DFT results

When Rb₅Np₂O₈(O₂)₂ (C2/m) is calculated with r2SCAN, the average net Bader charge per Rb atom is 0.89 e, the average net Bader charge per Np atom is 2.88 e and the average net Bader charge per O atom is -0.85 e.
When KYP4O12 (P21) is calculated with r2SCAN, the C46 is -3.9 GPa.
We ran r2SCAN+rVV10 on C8H16CdCl4N6O2 (P-1) and found that its Cd 4d orbital occupancy per atom is 10, its centre of gravity of the occupied Cd 4d states with respect to the top of the valence band is -6.43 eV, its C 2p orbital occupancy per atom is 2.4, its centre of gravity of the occupied C 2p states with respect to the top of the valence band is -5.60 eV, its O 2p orbital occupancy per atom is 4.6 and its centre of gravity of the occupied O 2p states with respect to the top of the valence band is -3.31 eV.
We ran r2SCAN on CrSnSe₃ (R-3) and found that its Cr 3d orbital occupancy per atom is 4.8, its occupied Cr 3d band center relative to the Fermi level is -2.55 eV, its Sn 5s orbital occupancy per atom is 1.7, its occupied Sn 5s band center relative to the Fermi level is -6.51 eV, its Sn 5p orbital occupancy per atom is 1.8 and its Se 4p orbital occupancy per atom is 4.5.